* Al1 As2 In2 P1 in P1: HSE12s calculated maximum bandgap in the neighbourhood of the Fermi energy 1.533 eV, calculated HOMO-LUMO gap 1.533 eV
* low-pressure magnesium boron nitride, Cr incorporated on the Mg sublattice (4-fold site), 1/18 substitution: PBEsol (remark: doubtful) calculated maximum bandgap in the neighbourhood of the Fermi energy 0.342 eV
* Ga2 S1 Se2 in Imm2, As incorporated on the Se sublattice, 1/18 substitution: r2SCAN calculated maximum bandgap in the neighbourhood of the Fermi energy 1.855 eV, calculated HOMO-LUMO gap 0.000 eV
* P6 Pt4 Sr1 in C2/c, Y incorporated on the Sr sublattice, 1/4 substitution: r2SCAN+D3(BJ) calculated maximum bandgap in the neighbourhood of the Fermi energy 0.397 eV, calculated HOMO-LUMO gap 0.000 eV
* Mg1 N4 Sc2 Sn1 in Pmm2: HISS calculated maximum bandgap in the neighbourhood of the Fermi energy 2.587 eV, calculated HOMO-LUMO gap 2.587 eV
* ilmenite nickel titanate, Zr incorporated on the Ni sublattice, 1/8 substitution: HSE06 (remark: not the ground state) calculated maximum bandgap in the neighbourhood of the Fermi energy 2.855 eV, calculated HOMO-LUMO gap 0.368 eV, net spin magnetisation per cell 12 μB, maximum local spin moment 1.732 μB
* Ga7 In1 S3 Se5 in P1: LDA calculated maximum bandgap in the neighbourhood of the Fermi energy 0.933 eV, calculated HOMO-LUMO gap 0.933 eV
* Al3 Ga1 P4 in Pmm2, -0.75% biaxial epitaxial strain on (100), i.e. {110} referred to the cubic parent cell: GW (G0W0 from HSE06) calculated maximum bandgap in the neighbourhood of the Fermi energy 2.175 eV, calculated HOMO-LUMO gap 2.175 eV